Calculated properties

Within r²SCAN+rVV10, ErYO2(SeO4) in P21/c (remark: 4f moments left out) is found to have a magnetic moment of 0.00 μ_B/atom. silver bismuth ruthenium oxide (AgBiRuO₄) in Pmna was studied in r²SCAN+rVV10, where its density ρ equals 7.92 g/cm^3, its E_hull (compound itself excluded from the hull) equals 128 meV per atom and its atomization energy per atom equals 4.36 eV/atom. Within r²SCAN+rVV10, ScSbS₃ in Pnma is found to have a density ρ of 3.80 g/cm^3 and an atomization energy per atom of 4.51 eV/atom. Within r²SCAN+U, cesium strontium iron oxide (Cs₂SrFe₁₂O₂₀) in Fm3̄ is found to have a formation energy per atom of -1.71 eV/atom.